{"formula": "Ti3WSe5TeS2", "sg": "P3m1", "case": "+4.5% shear strain between [1-100] and [0001]", "xc": "vdW-DF", "remark": "doubtful: it includes the strain energy of another functional's geometry", "energy difference ΔE with respect to the unstrained lattice [meV/atom]": 0.965}
{"formula": "AlAuSb4O12", "sg": "P2/m", "case": "+1.6% biaxial strain in the (010) plane", "xc": "PET-MAD-S 1.6 (machine-learned potential)", "energy difference ΔE with respect to the unstrained lattice [meV/atom]": 3.184, "average in-plane stress (tensile positive) [GPa]": 2.646}
{"formula": "MoW2S3Se3", "sg": "Cm", "case": "-0.8% biaxial strain in the (001) plane", "xc": "PBE+D3(BJ)", "energy difference ΔE with respect to the unstrained lattice [meV/atom]": 1.328, "average in-plane stress (tensile positive) [GPa]": -1.250}
{"formula": "iron nickel oxide (FeNi2O3)", "sg": "P-3m1", "case": "-0.8% biaxial strain in the (10-10) plane", "xc": "SevenNet-l3i5 (machine-learned potential)", "remark": "not the ground state", "energy difference ΔE with respect to the unstrained lattice [meV/atom]": 1.213, "average in-plane stress (tensile positive) [GPa]": -2.503}
{"formula": "Ru-Cu-Al compound RuCuAl4", "sg": "P4/mmm", "case": "-1% biaxial strain in the (001) plane", "xc": "MACE-MPA-0 (machine-learned potential)", "energy difference ΔE with respect to the unstrained lattice [meV/atom]": 2.596, "average in-plane stress (tensile positive) [GPa]": -2.544}
{"formula": "tantalum niobium vanadium nitride (Ta2NbV3N6)", "sg": "P-6", "case": "+1% biaxial strain in the (0001) plane", "xc": "MACE-MPA-0 (machine-learned potential)", "energy difference ΔE with respect to the unstrained lattice [meV/atom]": 3.191, "average in-plane stress (tensile positive) [GPa]": 4.752}
{"formula": "Sb2S3 (antimony trisulfide)", "sg": "R-3m", "case": "-1.5% biaxial strain in the (0001) plane, other dimensions held", "xc": "PBE+D3", "remark": "doubtful: it includes the strain energy of another functional's geometry", "energy difference ΔE with respect to the unstrained lattice [meV/atom]": 12.11}
{"formula": "ordered MoS0.5Se1.5", "case": "isolated sheet, +2% uniaxial strain in its plane, at right angles to a shortest lattice vector, other dimensions held", "xc": "PET-MAD-S 1.6 (machine-learned potential)", "energy difference ΔE with respect to the unstrained lattice [meV/atom]": 4.009, "uniaxial stress as force per unit width (positive for tension) [N/m]": 2.047}
{"formula": "ordered In0.5Ga0.5N", "sg": "P-4m2", "case": "+1% uniaxial strain along [110]", "xc": "PBE+D4", "energy difference ΔE with respect to the unstrained lattice [meV/atom]": 0.432, "uniaxial stress (tension positive) [GPa]": 1.131}
{"formula": "AlBN2", "sg": "P3m1", "case": "+0.75% shear strain between [1-100] and [11-20]", "xc": "PBE", "energy difference ΔE with respect to the unstrained lattice [meV/atom]": 0.186, "tangential stress [GPa]": 0.939}
{"formula": "ordered CdS0.75Te0.25", "sg": "Amm2", "case": "+3% biaxial strain in the (010) plane", "xc": "Stillinger-Weber (force field)", "energy difference ΔE with respect to the unstrained lattice [meV/atom]": 16.58, "average in-plane stress (tensile positive) [GPa]": 3.184}
{"formula": "beta-germanium nitride", "case": "-1.5% biaxial strain in the (0001) plane", "xc": "PBEsol", "energy difference ΔE with respect to the unstrained lattice [meV/atom]": 7.166, "average in-plane stress (tensile positive) [GPa]": -6.245}
{"formula": "ordered Sn0.5Ge0.5Te", "case": "isolated sheet, +2% biaxial strain in its plane", "xc": "PET-MAD-S 1.6 (machine-learned potential)", "remark": "doubtful: it relaxed to a cell whose proportions differ from the given one's by over 8%", "energy difference ΔE with respect to the unstrained lattice [meV/atom]": 5.053, "mean in-plane 2D stress (positive = tensile) [N/m]": 0.749}
{"formula": "B20 manganese monosilicide", "case": "+1% biaxial strain in the (001) plane, other dimensions held", "xc": "PBE", "remark": "doubtful", "energy difference ΔE with respect to the unstrained lattice [meV/atom]": 3.256}
{"formula": "Sn2GeSiO8", "sg": "Pm", "case": "+1% biaxial strain in the (001) plane", "xc": "MACE-MPA-0 (machine-learned potential)", "energy difference ΔE with respect to the unstrained lattice [meV/atom]": 2.006, "average in-plane stress (tensile positive) [GPa]": 2.995}
{"formula": "ordered Ba0.25Sr0.25Ca0.5TiO3", "sg": "I4/mmm", "case": "+1% biaxial strain in the (001) plane", "xc": "CHGNet 0.3.0 (machine-learned potential)", "energy difference ΔE with respect to the unstrained lattice [meV/atom]": 2.407, "average in-plane stress (tensile positive) [GPa]": 3.011}